BaSrGa2Se5 (space group C2/c, #15) was studied in DFT (r2SCAN), where its formation energy equals -1.5 eV per atom.